monoclinic FeCo₄Ni₈ (C2/m); r2SCAN meta-GGA; average vacancy-set energy 1.64 eV